DFT results

When the formation of cyclo[CCCHCHCHCH]* and H* from cyclo[CCHCHCHCHCH]* on the Si termination of tetragonal WSi$_2$(112) is calculated with optB88-vdW//rev-vdW-DF2 (remark: not checked against measurements), the reaction energy relative to isolated adsorbed species, without coadsorbate interactions is 0.18 eV.
When an unsupported (001) thin film of I41/amd anatase TiO$_2$ with a thickness of 6 metal-atom layers (in-plane lattice relaxed, with areas as cut, bare) is calculated with r²SCAN on r²SCAN+rVV10 geometries (remark: not checked against measurements), the surface energy γ (mean of both faces) is 0.9 J m-2 and the abs(E$_{vac}$(top face) − E$_{vac}$(bottom face)) is 0.00 eV.
When randomly distributed Cl_C substitutional defects in tungsten monocarbide [P$\bar{6}$m2, hexagonal] (5.9 per 100 lattice sites, or 12% of the C sites) is calculated with DFT (PBEsol), the ρ is 15.4 g cm⁻³ and the volume dilatation referred to a perfect lattice of as many sites (uncertain by no less than 0.5 percentage points) is 4.3 %.
When a Zn atom (with a share of the trapped electrons; neighbours O at 1.91, 2.00 and 2.04 Å; nearest metal In at 2.65 Å; 2.9 Å from the defect) at interstitial H (charge -1; as a hydroxyl; nearest metals Zn at 2.5 Å, In at 2.6 Å, In at 2.6 Å, Ga at 2.7 Å and Zn at 2.9 Å) in In-Ga-Zn oxide (amorphous, 5:1:6 metal atomic ratio) is calculated with DFT (r2SCAN) (remark: such values missed their lab check; a learned potential made the glass; it may ionize in a larger cell; metals trap two of the electrons, and in HSE06 such forms are almost never as stable as charge +1), the electric quadrupole interaction constant C_Q(⁶⁷Zn) is -16.6 MHz and the quadrupolar asymmetry parameter η$_Q$ is 0.27.
When an isolated pair of neutral N and V atoms (lowest electronic state found, positive if the V end is positive) is calculated with scalar-relativistic r²SCAN, the electric dipole moment μ(r = 0.35 Å) is 0.66 D, the electric dipole moment μ(r = 0.4 Å) is -0.29 D, the electric dipole moment μ(r = 0.45 Å) is -1.56 D, the electric dipole moment μ(r = 0.5 Å) is -2.20 D, the electric dipole moment μ(r = 0.6 Å) is -2.95 D and the electric dipole moment μ(r = 0.7 Å) is -3.18 D.
When W diffusing by the vacancy mechanism in titanium(III) nitride [Fm$\bar{3}$m, cubic] (on Ti's site, paired with a vacancy of Ti) is calculated with PBEsol on r²SCAN geometries (remark: not checked against measurements; activation energies built on it missed their lab check), the migration barrier in all three dimensions is 4.66 eV and the highest transition-state energy among the impurity hops, referenced to the ground-state impurity–vacancy complex is 4.66 eV.
We ran DFT (r2SCAN) on In-doped wurtzite AlN with In on 16.7% of cation sites ((0001) film at +1% biaxial strain, one quasi-random Al40In8N48 cell) (remark: the same calculation in HSE06 missed its lab check) and found that its calculated VBM–CBM gap (counting any defect levels) is 3.3 eV.
We ran rev-vdW-DF2//r²SCAN+rVV10 on the reaction [C5H7O2]* + Mo(CO)6 → [C5H7O2]Mo(CO)5* + CO at a full inhibitor layer of acetylacetone (enol) (bound by Hacac + NH2* → C5H7O2* + NH3; 3.4 per nm²) on amorphous Si3N4 with 4.3 NH2 and 4.3 NH per nm² (1.16 nm² cell) (remark: not checked against measurements; its edge-sharing tetrahedra may be unusually reactive; one patch of a glass that a learned potential made; the slab has a lower form) and found that its transition-state energy relative to the separated reactants is 0.75 eV, its E$_a$ from the adsorbed state is 1.17 eV, its energy of the adsorbed products relative to the separated reactants is 0.40 eV and its overall energy change of reaction from isolated reactants to isolated products is 0.35 eV.
When CaNi$_2$Ge$_2$ [I4/mmm, tetragonal] is calculated with r²SCAN + Boltzmann transport (remark: this method missed its lab check), the electron mean free path λ along a at 295 K, from the ρλ product and the phonon-limited resistivity is 4.66 nm, the electron mean free path in the c direction at 295 K, as the ρλ product over the electron-phonon resistivity is 7.16 nm, the electron mean free path along [100], weighted by contribution to the current, at 295 K is 5.29 nm and the electron mean free path along [001], weighted by contribution to the current, at 295 K is 7.70 nm.
We ran r²SCAN on HSE06 geometries on a C$_\text{Si}$-V$_\text{Si}$ pair in 4H-carborundum (4H polytype, charge -3, spin 1/2, on the hexagonal site of Si and the quasi-cubic site of Si, about Cs symmetry, nucleus: Si with 4 C at 1.87 to 1.89 Å, 4.64 Å from the atom with the most spin, mean of 2 alike) (remark: the isotropic part lacks core polarization) and found that its isotropic hyperfine constant a(²⁹Si) is -9.64 MHz and its anisotropic part b of the silicon-29 hyperfine interaction (where A∥ = a + 2b) is -1.55 MHz.
When the La(SiH$_3$)Cl + Cl⁺ + 2e⁻ channel in the electron ionization of gas-phase La(SiH$_3$)Cl$_2$ is calculated with PBE0-D3(BJ)//ωB97X-D3(BJ) (remark: not checked against measurements), the 0 K thermochemical threshold energy is 18.21 eV.
When polar orthorhombic (Pca21) Hf0.5Zr0.5O2 with Ca on 6.25% of the cation sites and compensating vacancies on 3.12% of the O sites (stress-free, one quasi-random Hf15Zr15Ca2O62 cell) is calculated with DFT (PBEsol) (remark: not checked against measurements), the unit-cell dimension a is 5.249 angstrom, the unit-cell edge b is 5.039 angstrom and the cell parameter c is 5.097 angstrom.
We ran r²SCAN on r²SCAN+rVV10 geometries on one N2 molecule in Si$_{36}$N$_{22}$C$_{28}$H$_{54}$ model of a-SiCN:H at 39 at% H (at one cell's lowest site, centred 2.75 Å from the nearest atom of the undisturbed glass, closest contact N to H 2.65 Å) (remark: not checked against measurements; the glass is a bond-switching model) and found that its E$_{sol}$ (vs. free gas, < 0 if bound) is -0.04 eV.
When an ordered monolayer of the phosphonic acid C11H25O4P (R-PO(OH)2 → RPO3H* + ½ H2, R = 11-hydroxyundecyl) on bare Mo(110) (3.58 molecules per nm², 1 per cell) is calculated with r²SCAN+rVV10 on rev-vdW-DF2 geometries (remark: not checked against measurements), the grafting energy per molecule from the vapour onto the ungrafted surface (favourable when negative) is -3.73 eV and the surface work function prior to functionalisation is 4.76 eV.
When migration of the N interstitial in face-centered cubic gold (path: the lowest for long-range travel) is calculated with RPBE (remark: the same calculation in PBEsol missed its lab check), the migration volume (positive if pressure raises the barrier) is -0.2 Å^3, the dE_m/dε for in-plane biaxial strain, (111) plane (ε > 0 in tension, min. over orientations) is -37 meV/%, the dE_m/dε for in-plane biaxial strain, (111) plane (ε > 0 in tension, max. over orientations) is 14 meV/% and the dE_m/dε (uniaxial stress ∥ [100], tensile ε > 0) is 0 meV/%.
We ran BEEF-vdW + harmonic transition-state theory on rescaled rev-vdW-DF2 geometries and vibrations on carbon outdiffusion at the tantalum (110) surface (1.6 C atoms/nm², from its most stable site 2.15 to 4.3 Å deep to that up to 2.15 Å deep) and found that its log₁₀[k(200 °C)/s⁻¹] is -7.3, its log₁₀[k(300 °C)/s⁻¹] is -3.7 and its log₁₀[k(400 °C)/s⁻¹] is -1.2.
When dissociation of adsorbed SiH$_3$F into SiH$_2$F* and H* on Si-terminated CoSi$_2$(111) is calculated with RPBE//rev-vdW-DF2 (remark: not checked against measurements), the reaction energy relative to isolated adsorbed species, without coadsorbate interactions is -0.81 eV.
When Ge on Si's site next to interstitial N in diamond cubic Si [Fd-3m] (charge 0, spin 1/2, about Cs symmetry, nucleus: Si with 4 Si at 2.33 to 2.36 Å, 3.73 Å from the atom with the most spin, mean of 2 alike) is calculated with hybrid DFT (HSE06) (remark: the isotropic part lacks core polarization), the ²⁹Si principal hyperfine coupling constant (smallest in magnitude) is -20.2 MHz, the middle principal silicon-29 HFC value by magnitude is -21.1 MHz and the silicon-29 hyperfine interaction along the principal axis of strongest coupling is -30.8 MHz.
We ran B2GP-PLYP-D3(BJ)//ωB97X-D3(BJ) on the ionizing electron–molecule collision e + In(NH$_2$) → NH$_2$ + In⁺ + 2e in the gas phase (remark: not checked against measurements) and found that its 0 K thermochemical threshold energy is 8.79 eV.
We ran ωB97M-V//ωB97X-D3(BJ) on the SiH(OH)$_2$ + H⁺ + 2e⁻ channel in the electron ionization of gas-phase SiH$_2$(OH)$_2$ (remark: not checked against measurements) and found that its 0 K thermochemical threshold energy is 17.50 eV.
We ran scalar-relativistic LDA on a free pair of neutral rubidium and yttrium atoms (lowest electronic state found, relative to the separate atoms) (remark: not checked against measurements) and found that its interaction energy ΔE$_{int}$ at 0.7 Å is 712.9 eV, its interaction energy ΔE$_{int}$ at 0.8 Å is 451.3 eV, its interaction energy ΔE$_{int}$ at 0.9 Å is 297.2 eV, its interaction energy ΔE$_{int}$ at 1 Å is 199.1 eV, its interaction energy ΔE$_{int}$ at 1.1 Å is 136.0 eV and its interaction energy ΔE$_{int}$ at 1.2 Å is 93.73 eV.
When aqueous Si–O hydrolysis (cluster: Si(OH)$_2$F-OSi(OH)$_3$, model for: SiO$_2$, reagent: H2O, assisting species: NH$_3$) (3 further explicit waters, etchant at 1 mol/L, associative path) is calculated with ωB97M-V/SMD//B3LYP-D4 (remark: this method missed its lab check), the free energy of the pre-reaction complex with respect to the isolated reactants at 25 °C is -4.2 kJ mol⁻¹, the Gibbs free energy of the first transition state (Si-O bond formation) relative to the separated reactants at 25 °C is 37.7 kJ mol⁻¹, the Gibbs energy change from the separated reactants to the first intermediate (adduct) at 25 °C is 34.4 kJ mol⁻¹, the G(TS2, 2 H transfers) − G(separated reactants) at 25 °C is 37.9 kJ mol⁻¹, the Gibbs free energy of the second intermediate (adduct) relative to the separated reactants at 25 °C is -1.5 kJ mol⁻¹ and the Gibbs free energy change from the isolated reactants to transition state 3 (silicon–oxygen bond scission) at 25 °C is 35.0 kJ mol⁻¹.
When the C$_\text{Al}$ defect in α-aluminum(III) oxide [R$\bar{3}$c, rhombohedral] (charge +3, spin 1, about C1 symmetry, nucleus: O with 4 Al at 1.87 to 2.06 Å, 2.44 Å from the atom with the most spin) is calculated with hybrid DFT (HSE06), the isotropic ¹⁷O HFCC is -11.6 MHz, the electron–nuclear dipolar coupling constant T for ¹⁷O (A∥ = A$_{iso}$ + 2T) is -14.1 MHz, the spin-up minus spin-down electron count in the atom's Voronoi cell is 0.162 electrons, the s-orbital spin population in the atom's PAW sphere is 0.004 electrons and the p-projected spin magnetization within the atom's PAW sphere is 0.143 electrons.
We ran DFT (PBEsol) on randomly distributed Si_Ru substitutional defects in elemental ruthenium [P6$_3$/mmc, hexagonal] (3.1 per 100 lattice sites) and found that its minimum Si–Si nearest-neighbor distance is 2.75 angstrom, its shortest Si–Ru distance is 2.56 angstrom and its minimum Ru–Ru nearest-neighbor distance is 2.59 angstrom.